| formula | case | method | remark | result |
|---|---|---|---|---|
| Rh(111) with 1.0×10¹⁴ Cl/cm² on its terrace | etch step *Rh + *Cl → RhCl(g) (the Rh is an adatom, and takes Cl from the terrace), cell area 0.99 nm² | r2SCAN+rVV10 | not checked against measurements; its electronic state is in doubt; r2SCAN+rVV10's magnetism here may be an artefact | activation barrier 0.27 eV; reverse barrier (from the adsorbed products) 0.25 eV |
| Si(111), with one H on each top Si atom | etch step (*Si)GeCl3 + HCl(g) → *SiH + GeCl4(g) (HCl breaking the last Ge-Si back bond), 1.15 nm² cell | HSE06-D3(BJ)//r2SCAN+rVV10 with a ωB97M-V cluster correction | r2SCAN+rVV10 missed its lab check on barriers | activation barrier (from the adsorbed state) 2.77 eV; transition-state energy (relative to the separated reactants) 2.53 eV; reverse barrier (from the adsorbed products) 2.61 eV; overall barrier (largest rise from any state to a later one, desorption included) 2.77 eV |
| amorphous Ta2O5 with 4.7×10¹⁴ OH/cm² | reaction C3H9OSi* + H* → C3H10OSi at a full inhibitor layer of (dimethylamino)trimethylsilane (bound by SiMe3(NMe2) + H* → SiC3H9* + C2H7N; 3.9 per nm²), supercell area of 1.27 nm² | HSE06-D3(BJ)//r2SCAN+rVV10 | r2SCAN+rVV10 missed its lab check on layers' densities and losses; one patch of a glass that a learned potential made; the slab has a lower form | activation barrier 1.28 eV; reaction energy (to the adsorbed products) 0.66 eV; reaction energy (to the separated products) 1.58 eV; desorption energy of the gaseous product 0.93 eV |
| amorphous SiO2 with 4.1 OH per nm² | reaction O-H* + InMe3 → O-InMe2* + CH4 (first ligand exchange), 1.45 nm² cell | RPBE//r2SCAN+rVV10 | r2SCAN+rVV10 missed its lab check on barriers; one patch of a glass that a learned potential made | activation barrier (from the adsorbed state) 0.47 eV; transition-state energy (relative to the separated reactants) 0.48 eV; reverse barrier (from the adsorbed products) 1.77 eV |
| Ge(001)-(2×1):H surface, apart from the reacting sites | reaction SiH3Cl(g) → SiH2Cl* + H* (dissociative adsorption) at the two atoms of one dimer (bare Ge and bare Ge), surface supercell of 2.56 nm² | r2SCAN+rVV10 | this method missed its lab check on barriers | activation barrier (from the adsorbed state) 0.40 eV; transition-state energy (relative to the separated reactants) 0.00 eV; reverse barrier 1.76 eV; overall barrier (largest rise from any state to a later one) 0.40 eV |
| amorphous Si3N4 with 4.3 NH2 and 4.3 NH per nm², carrying the product of N-H* + Ru(EtCp)2 → N-Ru(EtCp)* + EtCpH | reaction Ru(EtCp)* + H2 → RuH* + EtCpH, supercell area of 1.16 nm² | optB88-vdW//r2SCAN+rVV10 | not checked against measurements; its edge-sharing tetrahedra may be unusually reactive; one patch of a glass that a learned potential made; the precursor's own reaction is doubtful; the slab has a lower form | activation barrier (from the adsorbed state) 0.86 eV; transition-state energy (relative to the separated reactants) 0.75 eV; reaction energy (from the separated reactants to the separated products) 3.23 eV; reaction energy (from the separated reactants to the separated products, with the surface annealed) 2.58 eV |
| bare α-Al2O3(0001) | etch step CCl4(g) → CCl3 (near the surface, with no covalent bond to it) + Cl (on 1 Al), where the CCl3 is held as a cation (CCl4 breaking its C-Cl bond), 1.37 nm² cell | rev-vdW-DF2//r2SCAN+rVV10 | not checked against measurements | activation barrier (from the adsorbed state) 0.35 eV; transition-state energy (relative to the separated reactants) -0.27 eV; overall barrier (largest rise from any state to a later one) 0.35 eV |
| (0001)-oriented Ru with a (2×2) superstructure of hcp-bound O (one O per four surface Ru atoms) | reaction BuSH → SBu* + H* (by S-H scission, with the H going to the surface's O; BuSH = butanethiol), supercell area of 1.01 nm² | optB88-vdW//r2SCAN+rVV10 | r2SCAN+rVV10 missed its lab check on barriers | activation barrier (from the adsorbed state) 0.54 eV; transition-state energy (relative to the separated reactants) -1.21 eV |
| bare W(110) | reaction Cl* + SiMe3* → SiMe3Cl (ligand's removal by a reducing agent's fragment; following SiMe3Cl → SiMe3* + Cl*; the grafted Si is bonded to three W of the surface), 1.13 nm² cell | r2SCAN+rVV10 | not checked against measurements; a higher saddle may lie on the way | activation barrier 2.28 eV; reverse barrier (from the adsorbed products) 0.37 eV; overall barrier (largest rise from any state to a later one, desorption included) 2.62 eV |
| Ir(111) with 3.9×10¹⁴ Cl/cm² on its terrace | etch step *IrCl3 + *Cl → IrCl4(g) (the Ir is an adatom, and takes Cl from the terrace), cell area 1.02 nm² | r2SCAN+rVV10 | not checked against measurements | activation barrier 0.43 eV; reverse barrier (from the adsorbed products) 0.11 eV |
| hydroxylated (-111)-oriented monoclinic HfO2 bearing 2.3 terminal hydroxyls and 2.3 bridging hydroxyls (OH) per nm² | etch step HCl(g) → Cl (on 1 Hf) + H (on 1 O) (HCl splitting its H-Cl bond, starting over Hf and O), cell area 1.31 nm² | r2SCAN+rVV10 | not checked against measurements; no saddle was found; the barrier from the intact adsorbed state is unknown | activation barrier (from the start of the path) 0.00 eV |
| otherwise clean GaN(10-10) surface | reaction Ga(CH3)2* → GaCH3* + CH3* (decomposition of an adsorbed fragment; the group's CH3 moves to a surface Ga atom that is three or more bonds from its site, and its Ga atom bonds to a surface N atom that is two bonds from its site) at two bonded surface atoms (Ga-H and N-Ga(CH3)2), surface supercell of 1.32 nm² | r2SCAN+rVV10 | this method missed its lab check on barriers | activation barrier 0.20 eV; reverse barrier 0.40 eV |
| borosilicate glass with four B to 15 Si (modelled as Si30B8O72) | reaction B-O + NH3 → B-NH2 + H-O of one molecule with one B-O bond, at the bond with the lowest transition state found | rev-vdW-DF2 on r2SCAN+rVV10 geometries | barely checked against measurements; the glass is a bond-switching model; probably about 0.2 eV too low, to judge by coupled cluster on molecules | activation barrier (from the molecule's lowest state beside the bond) 1.32 eV |
| Cl-covered Si(001)-2×1 | reaction GeH2(g) + Cl* → GeH2Cl* (insertion in a surface bond) at a surface Ge atom next to Si, surface supercell of 2.36 nm² | ωB97M-V//r2SCAN+rVV10 with a CCSD(T) cluster correction | not checked against measurements; a barrierless path may exist | activation barrier (from the adsorbed state) 0.17 eV; transition-state energy (relative to the separated reactants) -0.28 eV; reverse barrier 1.88 eV; overall barrier (largest rise from any state to a later one) 0.17 eV |
| amorphous Si2N2O (1.7 NH2/nm², 3.4 OH/nm², 3.4 NH/nm²) | reaction O-H* + MoCl5 → O-MoCl4* + HCl, supercell area of 1.18 nm² | r2SCAN+rVV10 | this method missed its lab check on barriers; includes a surface proton's move; its edge-sharing tetrahedra may be unusually reactive; one patch of a glass that a learned potential made; the products lie above the transition state; the saddle may be that of another motion; the slab has a lower form | activation barrier (from the adsorbed state) 0.60 eV |
| Cu(111) with 1.1×10¹⁴ Cl/cm² on its terrace | etch step *CuCl + *Cl → CuCl2(g) (the Cu is an adatom, and takes Cl from the terrace), cell area 0.88 nm² | r2SCAN+rVV10 | not checked against measurements; a higher saddle may lie on the way; the saddle may be that of another motion | activation barrier 0.19 eV; reverse barrier (from the adsorbed products) 0.31 eV |
| amorphous InGaZnO4 with 6.9 OH per nm² | reaction O-H* + O-W(NtBu)2(NMe2)* → (O)2W(NtBu)2* + HNMe2 (later ligand exchange; following O-H* + W(NtBu)2(NMe2)2 → O-W(NtBu)2(NMe2)* + HNMe2; the grafted W is bonded to one O and one OH of the surface), 1.16 nm² cell | rev-vdW-DF2//r2SCAN+rVV10 | r2SCAN+rVV10 missed its lab check on barriers; one patch of a glass that a learned potential made | activation barrier 0.95 eV; reverse barrier (from the adsorbed products) 0.42 eV |
| amorphous MoO3 with 4.1 OH per nm² (a model of molybdenum's native oxide) | reaction Ru(EtCp)(NC4H4) → C11H12NRu* + H* (by C-H scission; Ru(EtCp)(NC4H4) = (ethylcyclopentadienyl)(pyrrolyl)ruthenium), 1.46 nm² cell | optB88-vdW//r2SCAN+rVV10 | r2SCAN+rVV10 missed its lab check on barriers; from a constrained structure, not a true saddle; its electronic state is in doubt; one patch of a glass that a learned potential made | activation barrier (from the adsorbed state) 2.57 eV; transition-state energy (relative to the separated reactants) 1.03 eV |
| otherwise H-covered 4H-SiC(000-1) with bilayer steps | reaction CH3* → CH2* + H* (decomposition of an adsorbed fragment; the group's H moves to a surface Si atom that is two bonds from its site) at two neighbouring atoms of a step's edge (Si-CH3 and bare Si), 2.62 nm² cell | RPBE//r2SCAN+rVV10 | r2SCAN+rVV10 missed its lab check on barriers | activation barrier 1.41 eV; reverse barrier 0.80 eV |
| TiN (100), bare | reaction MoO2Cl2 → MoO2Cl* + Cl* at a full inhibitor layer of ethanethiol (bound by EtSH → C2H5S* + ½ H2; 5.0 per nm²), less one molecule per cell,, supercell area of 1.78 nm² | optB88-vdW//r2SCAN+rVV10 | not checked against measurements; from a constrained structure, not a true saddle; its electronic state is in doubt; the inhibitors move aside, over an unknown barrier | activation barrier (from the adsorbed state) 0.76 eV |